First-principles data

Crystal & Space group & System & Theory & Remark & Result \\
\hline
Ta4Sb2AsP & P-3m1 & - & r2SCAN meta-GGA & - & ρ 11.50 g/cm³; mean NN distance 2.601 Å; a 3.856 Å; lattice parameter c 12.04 Å; mean distance between the Ta site and its first-shell neighbors 2.632 Å \\
Rb$_{3}$CsP$_{2}$Br$_{10}$ & Pmm2 & pressure: 0.5 GPa & MACE-MPA-0 (machine-learned potential) & - & cell volume per atom 37.5 A^3/atom \\
cesium scandium manganese chloride CsScMnCl$_{6}$ & P312 & constrained to the CsScMnBr$_{6}$ lattice & DFT-LDA & - & net magnetic moment μ 0.56 μB/atom \\
Fe4TiSi3 & P4/mmm & -1% biaxial strain in the (001) plane & AM05 & - & DOS within ~0.2 eV of E$_{F}$ 0.244 states/eV per atom \\
intermetallic La$_{4}$RuNi$_{3}$ & Pmm2 & - & r2SCAN meta-GGA & doubtful: it relaxed to a cell whose proportions differ from the given one's by over 8% & DOS within ~0.2 eV of E$_{F}$ 0.692 states/eV per atom; VRH shear modulus G 12.42 GPa; Young's modulus (Voigt–Reuss–Hill average) 34.71 GPa; Voigt-Reuss-Hill Poisson ratio ν$_{VRH}$ 0.397; longitudinal wave velocity of the polycrystalline aggregate 3.106 km s⁻¹; transverse sound velocity v$_{t}$ of the polycrystalline aggregate 1.282 km s⁻¹ \\
intermetallic La$_{9}$Co$_{2}$NiBi$_{3}$ & P$\bar{3}$m1 & +2.4% strain along [1$\bar{1}$00], no Poisson relaxation & DFT (PBEsol) & doubtful: the cells may differ in a second way, such as a distortion that only some of them made, so their differences needn't come from the stated change & DOS within ~0.4 eV of E$_{F}$ 0.989 states/eV per atom \\
intermetallic Pt$_{4}$Fe$_{4}$Ga & I4/mmm & - & r2SCAN meta-GGA & - & compression modulus 199 GPa \\
intermetallic Li$_{3}$PdGa$_{2}$Al$_{3}$ & P$\bar{6}$2m & - & DFT (PBEsol) & doubtful & DOS within ~0.2 eV of E$_{F}$ 0.282 states/eV per atom \\
Hg$_{2}$PbSTe$_{2}$ & Imm2 & - & mBEEF & doubtful & CBM effective mass 0.53 m_e \\
intermetallic MnNiGa$_{2}$ & P4/mmm & - & MACE-MPA-0 (machine-learned potential) & doubtful: it relaxed to a cell whose proportions differ from the given one's by over 8% & C$_{44}$ 74.32 GPa; Voigt-Reuss-Hill Poisson ratio ν$_{VRH}$ 0.353; longitudinal wave velocity of the polycrystalline aggregate 4.631 km s⁻¹; transverse sound velocity v$_{t}$ of the polycrystalline aggregate 2.206 km s⁻¹; θ$_{D}$ from elastic constants 313.0 K \\
platinum selenide Pt$_{3}$Se$_{2}$ & R32 & - & DFT-LDA & - & DOS within ~0.2 eV of E$_{F}$ 0.373 states/eV per atom \\
AlRbAsH & P6$_{3}$mc & - & HSE06 hybrid DFT & - & calculated band gap 2.80 eV \\
intermetallic Hf$_{4}$Mn & Ibam & (001) plane strained biaxially by +1% & r2SCAN meta-GGA & - & net magnetic moment μ 0.27 μB/atom \\
yttrium scandium oxide Y$_{3}$ScO$_{6}$ & R3 & ε_[0001] = -1.6%, uniaxial & AK13 & doubtful & hole conductivity effective mass (directional harmonic mean) 2.951 m_e \\
lutetium indium chloride LuInCl$_{6}$ & C2/c & - & rev-vdW-DF2 & - & cell volume per atom 27.4 A^3/atom \\
beryllium gold fluoride BeAu$_{2}$F$_{4}$ & I$\bar{4}$2m & - & DFT (PBEsol) & - & formation enthalpy -1.42 eV atom⁻¹ \\
hafnium zirconium molybdenum oxide HfZrMo$_{4}$O$_{16}$ & C2 & (001) plane strained biaxially by +1% & DFT (PBEsol) & - & threshold energy for strong absorption (10 per micrometer) 3.330 eV; real refractive index (589 nm) 2.590; imaginary part of the refractive index at 589 nm 0.000; real refractive index (193 nm) 2.144 \\
GeBiSbS$_{4}$ & - & two-dimensional (2D) nanosheet & optB88-vdW & - & hole conductivity effective mass (directional harmonic mean) 0.916 m_e \\
Mg2Ge3 & Pnnm & - & r2SCAN meta-GGA & - & ρ 4.289 g/cm³; mean NN distance 2.697 Å; a 5.626 Å; lattice parameter b 7.488 Å; lattice parameter c 4.899 Å; mean distance between the Ge site and its first-shell neighbors 2.738 Å \\
Sc4SbTe3 & Pmm2 & - & HISS & - & cell volume per atom 25.6 A^3/atom \\
C$_{5}$H$_{5}$NO$_{3}$S & P2$_{1}$/c & pressure: 3 GPa & PBEsol+D3 & doubtful & hole conductivity effective mass (directional harmonic mean) 8.820 m_e \\
barium titanium aluminum oxide Ba$_{3}$TiAl$_{2}$O$_{9}$ & P$\bar{3}$m1 & - & optB88-vdW & - & DOS within ~0.4 eV of E$_{F}$ 0.720 states/eV per atom \\
intermetallic Ag$_{5}$Al$_{4}$ & Immm & - & PET-OMAD-S (machine-learned potential) & - & cell volume per atom 16.1 A^3/atom \\
chromium boride CrB$_{2}$ & R$\bar{3}$m & (10$\bar{1}$0) biaxial strain, ε$_{∥}$ = +2.4%, ε$_{⊥}$ = 0 & HSE06 hybrid DFT & - & DOS within ~0.2 eV of E$_{F}$ 0.215 states/eV per atom \\